Calculated properties

crystal & space group & functional & mean net atomic charge of Pr from Bader analysis [e] & mean net atomic charge of Ti from Bader analysis [e] & mean net atomic charge of Al from Bader analysis [e] \\
\hline
cubic Pr-Ti-Al compound PrTi$_{2}$Al$_{20}$ & Fd-3m & r2SCAN & 1.20 & 0.74 & -0.13 \\